compound; space group; system; functional; remark; result
Ga2InLa4; R-3m; Mg-on-In substitution, 1 in 4; HSE; -; N(E) within ~0.4 eV of EF 0.756 states/eV per atom
AlFeCrW; F-43m; Si-on-Al substitution, 1 in 8; r2SCAN+rVV10; doubtful: the cells may be in different spin or electronic states, so their differences needn't come from the stated change; "N(E) within ~0.4 eV of EF 0.694 states/eV per atom; DOS spin polarization near EF -73.51 %; maximum local spin moment 1.126 μ_B"
IrCa2Sr; Cmcm; neutral Ca-on-Sr antisite, 24-atom cell; r2SCAN+SOC; -; N(E) within ~0.4 eV of EF 0.525 states/eV per atom
Ga3BN3P; P3m1; (11-20) surface, 7.9 Å film; r2SCAN+rVV10; -; ionization potential 5.25 eV
PtCo2; I41/amd; -; GGA-PBEsol; -; "N(E) within ~0.4 eV of EF 1.149 states/eV per atom; DOS spin polarization near EF -52.91 %; maximum local spin moment 1.797 μ_B"
Ga6P2As3Sb; Pmm2; -; r²SCAN; -; "lattice parameter along the a axis 4.013 Å; unit-cell edge length b 12.05 Å; lattice constant c 5.651 Å"
Co3Ir3Mo2; P-6m2; Rh-on-Co substitution, 1 in 9; HSE; -; "N(E) within ~0.4 eV of EF 0.363 states/eV per atom; DOS spin polarization near EF 0.44 %; total magnetization of the cell 12.79 μ_B; maximum local spin moment 2.072 μ_B"
Pt5Zn; P4/mmm; (101) surface, 10.7 Å film; r2SCAN+SOC; -; workfunction 5.05 eV